Computed values

trigonal Sc3InO6 (scandium indium oxide) (#164) was studied in GGA-PBEsol, where its B0 equals 170 GPa.
Within DD-RSH-CAM, rhombohedral ZnIn2SnO6 (zinc indium tin oxide) (#148) is found to have a calculated minimum vertical band gap of 4.146 eV.
Within r2SCAN+SOC, HfZrPd3Ag (Imm2) is found to have a near-Fermi-level density of states (DOS, window half-width ≈ 0.4 eV) of 0.391 states/eV per atom and an excess enthalpy over a mechanical mixture of P4mm Hf2Pd3Ag and P4mm Zr2Pd3Ag of 0.623 meV/atom.
Within HSE, monoclinic Sr3Ba3As2PBr3 (#8) (+1.2% biaxial strain in the (010) plane) is found to have a calculated minimum vertical band gap of 2.095 eV.
Within GGA-PBEsol, tetragonal Fe2SnSi3 (iron tin silicide) (#107) is found to have a B0 of 160 GPa.
Within vdW-DF3-opt1, hexagonal HfNb2 intermetallic (#187) is found to have a formation energy of 0.2 eV atom⁻¹.
Mg2CdZnSe4 (Cm) was studied in DD-r2SCANH, where its calculated minimum vertical band gap equals 3.252 eV.
Within r²SCAN, tetragonal AgPt intermetallic (#123) (3 + 3 superlattice) is found to have a ρ0 × λ (∥ c) of 16.21 10⁻¹⁶ Ω m².
Within PET-MAD-S 1.6 (machine-learned potential), orthorhombic TaNb3V4Al4 intermetallic (#25) (remark: without LO-TO splitting) is found to have a maximum zone-center phonon frequency (no LO-TO splitting) of 516 cm-1.
Within optB88-vdW, α-Ta2C (P-3m1) is found to have a near-Fermi-level density of states (DOS, window half-width ≈ 0.2 eV) of 0.243 states/eV per atom and an average Fermi velocity of 4.576 10⁵ m/s.
triclinic Ca2Ta2O7 (calcium tantalum oxide) (#2) was studied in GGA-PBEsol, where its calculated minimum vertical band gap equals 4.267 eV.
cubic MgCdAl4O8 (magnesium cadmium aluminum oxide) (#216) was studied in r²SCAN, where its electron effective mass equals 0.37 m_e.
Rb4SSe (R-3m) was studied in GGA-PBEsol, where its static εr equals 6.
Within r²SCAN, cubic BaCaZnIn intermetallic (#216) (remark: doubtful) is found to have an electron-phonon resistivity at 300 K of 71 μΩ cm.
monoclinic NiPSe3 (#12) (+3.6% biaxial strain in the (001) plane) was studied in r²SCAN (remark: not the ground state), where its magnetic moment per atom equals 0.4 μ_B/atom.
cubic RhCoP (rhodium cobalt phosphide) (#216) was studied in MACE-MPA-0 (machine-learned potential), where its formation energy equals -0.6 eV atom⁻¹.
Within r²SCAN, HfAuCu4 (F-43m) is found to have an average volume per atom of 14 Å³/atom.
tetragonal Au2AgAl intermetallic (#123) was studied in HSE, where its B0 equals 121 GPa.
rhombohedral Pb7S2Se2Te3 (#166) was studied in GGA-PBEsol, where its B0 equals 51 GPa.
AgGa3 (P4/mmm) was studied in r²SCAN, where its formation energy equals 0.1 eV atom⁻¹.
rhombohedral Ga5As2Sb3 (#160) was studied in GGA-PBEsol (remark: doubtful), where its c-axis κ_lat at 300 K equals 13.40 W/(m·K).
Within HSE, rhombohedral Fe2Co2Al intermetallic (#166) is found to have an average volume per atom of 12 Å³/atom.
tetragonal Al4P2AsSb (#82) was studied in r2SCANh, where its calculated band gap equals 2.0 eV.
tetragonal Ta2WNi intermetallic (#123) was studied in HSE (remark: without LO-TO splitting), where its maximum zone-center phonon frequency (no LO-TO splitting) equals 213 cm-1.